[PBE+D3(BJ)] Ag4 Al5 Cu1 (P-6m2), Cd_Ag defect (site 1 of 2), x_Cd = 25%: density of states within about 0.4 eV of the Fermi level = 0.290 states/eV per atom
[optB88-vdW] ordered Si0.5Ge0.25Sn0.25 (P3m1), Si_Sn[0] defect, calculated in a cell of 36 atoms: density of states within about 0.4 eV of the Fermi level = 0.072 states/eV per atom
[DFT-PBEsol] L10 PdAu (remark: doubtful): density of states within about 0.4 eV of the Fermi level = 0.718 states/eV per atom
[DFT-PBEsol] B2 Co1 Fe1 (I-4m2), Cu_Co defect, x_Cu = 25%: density of states within about 0.4 eV of the Fermi level = 0.537 states/eV per atom, spin polarisation near the Fermi level = -37.65 %, net spin moment of the cell = 4.497 μB, largest spin moment on one atom = 1.141 μB